DFT results

InGaZnO₄ with an amorphous structure, In atom (bonded to 5 O; to 4 O without the defect; 2.63 Å from the defect) at interstitial H (charge -1; as H on metal; nearest metals Zn at 1.8 Å, In at 1.8 Å, In at 2.6 Å, In at 3.2 Å and Ga at 3.3 Å) by DFT-r2SCAN (remark: not checked against measurements; a learned potential made the glass; usually not the lowest form at this charge; includes a lasting rearrangement of the glass; without the cell's charged background, about 0.2 eV higher per unit of positive charge; with the core hole its sign may differ) => initial-state contribution to the In 1s binding energy shift from the average over In atoms in the defect-free film -0.02 eV, ΔE_B(In 1s, initial state) with respect to the same site in the defect-free cell 0.05 eV